ωB97M-V/C-PCM//B3LYP-D4 run on splitting of Si(OH)F2-OSiH3 (model cluster for SiO2) at its Si–O bond by aqueous HF with two etchant molecules taking part, 3 further explicit waters, etchant at 1 mol/L, its parts already together, associative path (remark: this method missed its lab check; a structure keeps a stray imaginary mode) finished: Gibbs free energy of the third intermediate (adduct) relative to the separated reactants at 25 °C = 18.9 kJ/mol
PBE0-D3(BJ)/SMD//B3LYP-D4 run on cleavage of the Si–N bond of the silicon nitride cluster model Si(NH2)2(OH)-NHSiH3 by H2SO4 in aqueous solution, 3 further explicit waters, etchant at 1 mol/L, its parts already together, associative path (remark: this method missed its lab check) finished: Gibbs free energy of the third intermediate (adduct) relative to the separated reactants at 25 °C = -88.0 kJ/mol, free energy of the adduct INT4 relative to the isolated reactants at 25 °C = -76.8 kJ/mol, Gibbs energy of the fifth transition state relative to the separated reactants (Si-O forms, 25 °C) = -47.1 kJ/mol, ΔG for forming the fifth intermediate, an adduct, from the separate reactants at 25 °C = -98.7 kJ/mol, ΔG(TS6, Si–N cleavage) vs. separated reactants at 25 °C = -72.4 kJ/mol, ΔG(separated reactants → product complex) at 25 °C = -109.4 kJ/mol
PBE0-D3(BJ)/SMD//B3LYP-D4 run on Si–O bond cleavage in SiF3-OB(OH)3⁻ (borosilicate glass cluster model) by H3PO4 in aqueous solution, 3 further explicit waters, etchant at 1 mol/L, associative path (remark: this method missed its lab check) finished: Gibbs free energy of the third intermediate (adduct) relative to the separated reactants at 25 °C = -6.2 kJ/mol, free energy of the adduct INT4 relative to the isolated reactants at 25 °C = 14.7 kJ/mol, ΔG of TS5 (Si–O cleavage) vs. separated reactants at 25 °C = 18.0 kJ/mol, ΔG(separated reactants → product complex) at 25 °C = -7.5 kJ/mol
PBE0-D3(BJ)/SMD//B3LYP-D4 run on the aqueous cleavage of the Si-N bond of Si(NH2)F2-N(SiH3)2 (a cluster model of silicon nitride) by HF, 3 further explicit waters, etchant at 1 mol/L, associative path (remark: this method missed its lab check) finished: Gibbs free energy of the third intermediate (adduct) relative to the separated reactants at 25 °C = -49.5 kJ/mol, Gibbs free energy change at 25 °C on going from the separated reactants to transition state 4 (breaking of the Si-N bond) = -33.3 kJ/mol, ΔG(separated reactants → product complex) at 25 °C = -67.9 kJ/mol
LC-ωPBE-D3(BJ)/SMD//B3LYP-D4 run on Ge-Sn bond breaking by HF2⁻(aq) in GeSn modeled as a GeF3-SnH3 cluster, 3 further explicit waters, etchant at 1 mol/L, associative path (remark: this method missed its lab check) finished: G(Int3) − G(separated reactants) at 25 °C (Int3: bond cleaved, new group on the centre) = 125.5 kJ/mol, Gibbs free energy of the fourth transition state (H transfer) relative to the separated reactants at 25 °C = 124.2 kJ/mol, ΔG(separated reactants → product complex) at 25 °C = -23.3 kJ/mol
LC-ωPBE-D3(BJ)/SMD//B3LYP-D4 run on aqueous cleavage of the Si-N bond of SiH2(NH2)-NHSiH3 (a cluster model of hydrogen-rich nitride or polysilazane) by F⁻, 3 further explicit waters, etchant at 1 mol/L, associative path (remark: this method missed its lab check) finished: Gibbs free energy of the third intermediate (adduct) relative to the separated reactants at 25 °C = 35.2 kJ/mol, Gibbs free energy of the fourth transition state (H transfer) relative to the separated reactants at 25 °C = 51.6 kJ/mol, free energy of the adduct INT4 relative to the isolated reactants at 25 °C = 45.7 kJ/mol, ΔG of TS5 (Si–N cleavage) vs. separated reactants at 25 °C = 49.5 kJ/mol, ΔG(separated reactants → product complex) at 25 °C = 3.4 kJ/mol
PBE0-D3(BJ)/SMD//B3LYP-D4 run on H3PO4-assisted hydrolysis of the Si–N bond in the silicon nitride cluster model Si(NH2)2F-NHSiH3 in aqueous solution, 3 further explicit waters, etchant at 1 mol/L, associative path (remark: this method missed its lab check) finished: Gibbs free energy of the third intermediate (adduct) relative to the separated reactants at 25 °C = -50.5 kJ/mol, fourth transition-state free energy with respect to infinitely separated reactants (2 hydrogen transfers, 25 °C) = -52.5 kJ/mol, free energy of the adduct INT4 relative to the isolated reactants at 25 °C = -62.0 kJ/mol, ΔG of TS5 (Si–O cleavage) vs. separated reactants at 25 °C = 2.7 kJ/mol, ΔG for forming the fifth intermediate, an adduct, from the separate reactants at 25 °C = -54.3 kJ/mol, Gibbs energy of the sixth transition state relative to the separated reactants (Si-O forms, 25 °C) = -6.4 kJ/mol
ωB97M-V/SMD//B3LYP-D4 run on splitting of SiF3-OSi(OH)3 (model cluster for SiO2) at its Si–O bond by aqueous HF with two etchant molecules taking part, 3 further explicit waters, etchant at 1 mol/L, its parts already together, associative path (remark: this method missed its lab check) finished: Gibbs free energy of the third intermediate (adduct) relative to the separated reactants at 25 °C = -15.6 kJ/mol, Gibbs free energy change at 25 °C on going from the separated reactants to transition state 4 (breaking of the Si-O bond) = -3.0 kJ/mol, ΔG(separated reactants → product complex) at 25 °C = -15.7 kJ/mol